Computed values

With r²SCAN, we obtain for Si-site C complexed with Si-site C (C_Si–C_Si) in β-silicon nitride (space group P6₃/m) (charge +1, Cs symmetry, atom: the defect's C with the longer distance to its nearest N, with 4 N as neighbours) a largest wavenumber from the one-atom partial Hessian (rest of the lattice frozen) of 818 cm^-1, a second-highest vibrational wavenumber from the single-atom partial Hessian (all other atoms frozen) of 756 cm^-1 and an Einstein-oscillator wavenumber ν̃_E for one atom vibrating along its axis of smallest force constant in an otherwise rigid lattice of 747 cm^-1.
Calculations on Cu at an interstitial site complexed with Hf-site Si (Cuᵢ–Si_Hf) in monoclinic hafnium dioxide (space group P2₁/c) (charge +3, C1 symmetry, atom: the defect's Si, with 5 O and 1 Cu as neighbours) with r²SCAN yield a largest wavenumber from the one-atom partial Hessian (rest of the lattice frozen) of 585 cm^-1, a second-highest vibrational wavenumber from the single-atom partial Hessian (all other atoms frozen) of 553 cm^-1 and an Einstein-oscillator wavenumber ν̃_E for one atom vibrating along its axis of smallest force constant in an otherwise rigid lattice of 457 cm^-1.
With r²SCAN, we obtain for Cu at an interstitial site complexed with O-site C (Cuᵢ–C_O) in alpha-quartz silicon dioxide (charge -1, C1 symmetry, atom: the defect's C, with 3 Si as neighbours) a largest wavenumber from the one-atom partial Hessian (rest of the lattice frozen) of 1050 cm^-1, a second-highest vibrational wavenumber from the single-atom partial Hessian (all other atoms frozen) of 974 cm^-1 and an Einstein-oscillator wavenumber ν̃_E for one atom vibrating along its axis of smallest force constant in an otherwise rigid lattice of 394 cm^-1.
Calculations on H at an interstitial site complexed with Zr-site Al (Hᵢ–Al_Zr) in m-zirconium oxide (charge 0, C1 symmetry, atom: the defect's Al, with 6 O and 1 H as neighbours) with r²SCAN yield a largest wavenumber from the one-atom partial Hessian (rest of the lattice frozen) of 422 cm^-1, a second-highest vibrational wavenumber from the single-atom partial Hessian (all other atoms frozen) of 355 cm^-1 and an Einstein-oscillator wavenumber ν̃_E for one atom vibrating along its axis of smallest force constant in an otherwise rigid lattice of 348 cm^-1.
With r²SCAN, we obtain for O at an interstitial site complexed with a native C interstitial (Oᵢ–Cᵢ) in 4H-silicon carbide (4H polytype, charge 0, C1 symmetry, atom: the defect's O, with 1 C and 2 Si as neighbours) a largest wavenumber from the one-atom partial Hessian (rest of the lattice frozen) of 938 cm^-1, a second-highest vibrational wavenumber from the single-atom partial Hessian (all other atoms frozen) of 675 cm^-1 and an Einstein-oscillator wavenumber ν̃_E for one atom vibrating along its axis of smallest force constant in an otherwise rigid lattice of 311 cm^-1.
Calculations on interstitial N in alpha-Al2O3 (space group R-3c) (charge -1, C1 symmetry, atom: the defect's N, with 1 O and 3 Al as neighbours) with r²SCAN yield a largest wavenumber from the one-atom partial Hessian (rest of the lattice frozen) of 788 cm^-1, a second-highest vibrational wavenumber from the single-atom partial Hessian (all other atoms frozen) of 753 cm^-1 and an Einstein-oscillator wavenumber ν̃_E for one atom vibrating along its axis of smallest force constant in an otherwise rigid lattice of 565 cm^-1.
Calculations on an O monovacancy complexed with Ga-site Al (V_O–Al_Ga) in IGZO (InGaZnO₄) (space group P2/m) (Ga and Zn ordered in rows, charge +2, C1 symmetry, atom: the defect's Al, with 4 O as neighbours) with r²SCAN (remark: the structure may be metastable in r2SCAN) yield a largest wavenumber from the one-atom partial Hessian (rest of the lattice frozen) of 567 cm^-1, a second-highest vibrational wavenumber from the single-atom partial Hessian (all other atoms frozen) of 548 cm^-1 and an Einstein-oscillator wavenumber ν̃_E for one atom vibrating along its axis of smallest force constant in an otherwise rigid lattice of 471 cm^-1.
Calculations on a native N interstitial complexed with Ga-site Si (Nᵢ–Si_Ga) in alpha-gallium(III) nitride (charge 0, Cs symmetry, atom: the defect's N, with 1 N, 1 Si and 1 Ga as neighbours) with r²SCAN yield a largest wavenumber from the one-atom partial Hessian (rest of the lattice frozen) of 986 cm^-1, a second-highest vibrational wavenumber from the single-atom partial Hessian (all other atoms frozen) of 783 cm^-1 and an Einstein-oscillator wavenumber ν̃_E for one atom vibrating along its axis of smallest force constant in an otherwise rigid lattice of 314 cm^-1.